Simulation summary

Calculations on Cu1 Mg1 O2 (space group P-6m2) with PBEsol+U yield a V/N of 10.9 Å³ per atom.
With PET-OMAD-S (machine-learned potential), we obtain for Ge1 Pd2 (space group P63/mmc) (pressurized to 3 GPa) a V/N of 14.3 Å³ per atom.
Calculations on Ge1 Ni1 W1 (space group I4mm) with GGA-PBE yield an enthalpy of formation of 0.15 eV per atom.
Calculations on C1 Ge1 Si2 (space group Pmm2) with GGA-PBEsol yield a V/N of 15.4 Å³ per atom.
Calculations on O8 Ru1 Ti1 V2 (space group Cm) with GGA-PBEsol yield a magnetic moment of 0.02 μ_B/atom.
With PET-OMat-S (machine-learned potential), we obtain for Ge3 Ni2 Pd4 (space group Amm2) a lowest ω_opt(Γ) (< 0 if imaginary) of 54.52 cm-1.
With TPSS, we obtain for cubic strontium zirconium trioxide (space group Pm-3m) ((111) biaxial strain, ε∥ = +3%, ε⊥ = 0) a harmonic mean of the directional hole effective masses of 1.341 m_0.
Calculations on In1 O6 Sc3 (space group R3) with MACE-MPA-0 (machine-learned potential) yield an enthalpy of formation of -3.18 eV per atom.
With LDA, we obtain for Al2 As1 Sb1 (space group R3m) ([1-100]–[0001] shear strain: +3%) a computed Eg (direct) of 0.415 eV.
Calculations on Bi1 Te4 V1 (space group P-6m2) with PBE+D3(BJ) yield a mean density of states in a window of roughly ±0.2 eV centred on EF of 0.578 states/eV per atom, a spin polarization P close to the Fermi level of -26.11 % and a highest spin moment of any atom of 0.816 μB.
Calculations on aluminum orthotantalate (space group Cmc21) ((001) plane strained biaxially by +1.5%) with GGA-PBEsol yield a longest Al bond length in the first coordination shell of 1.931 Å and a strain along the (001) plane normal of -1.667 %.
With r²SCAN, we obtain for Al1 Ga1 O3 (space group Pm-3m) a mean density of states in a window of roughly ±0.2 eV centred on EF of 0.358 states/eV per atom.
With GGA-PBEsol, we obtain for body-centered cubic elemental rubidium an a-axis length of 5.545 Å, a ρ_calc of 1.665 g/cm3, a mean nearest-neighbour distance of 4.802 Å, a distance from rubidium to the closest atom in its first coordination shell of 4.802 Å and a longest Rb bond length in the first coordination shell of 4.802 Å. Experiment gives Rb (Im-3m) a = 5.62 Å (bcc, A2, 100 K) and a density of 1532 kg/m³ (bcc, 293 K).
Calculations on Ga4 S3 Se1 (space group P-3m1) (ordering with P-3m1 symmetry, 17% of pairs unlike) with PET-OMat-S+D3(BJ) (machine-learned potential) yield an enthalpy of formation of -0.67 eV per atom.
Calculations on Bi1 O6 Sn2 Ta1 (space group Fm-3m) with r²SCAN (remark: doubtful: it includes the strain energy of another functional's geometry) yield an enthalpy of formation of -1.60 eV per atom.
With Stillinger-Weber (force field), we obtain for S3 Se1 Zn4 (space group P3m1) a V/N of 20.6 Å³ per atom.
With GGA-PBEsol, we obtain for Cr1 Mn2 Si1 (space group Fm-3m) a ρ_calc of 7.443 g/cm3, a mean nearest-neighbour distance of 2.396 Å, an a-axis length of 5.534 Å and an average Cr-site bond length (8 nearest neighbors) of 2.396 Å.
With GGA-PBE, we obtain for Cd2 Se1 Te1 (space group P3m1) a lowest ω_opt(Γ) (< 0 if imaginary) of 29.96 cm-1.
With LDA, we obtain for ilmenite-type magnesium metastannate a V/N of 11.0 Å³ per atom.
Calculations on sodium lanthanum titanate (space group Amm2) with GGA-PBE yield a V/N of 12.0 Å³ per atom.
Calculations on Al1 In1 N3 Y1 (space group P-3m1) (ordering with P-3m1 symmetry, 33% of pairs unlike) with GGA-PBE yield a me* of 0.43 m_0.
Calculations on Cu1 Fe1 Re2 (space group Pmm2) (-1.2% axial strain in the [001] direction) with vdW-DF-cx yield a magnetic moment of 0.35 μ_B/atom.
Calculations on C3 Si3 Sn2 (space group Cm) (+1.5% axial strain in the [001] direction) with SCAN yield a computed energy gap of 0.00 eV.
Calculations on InGaN2 (space group P3m1) with GGA-PBEsol yield an a-axis length of 3.354 Å, a lattice parameter c of 11.00 Å, a ρ_calc of 6.589 g/cm3 and a mean nearest-neighbour distance of 2.010 Å.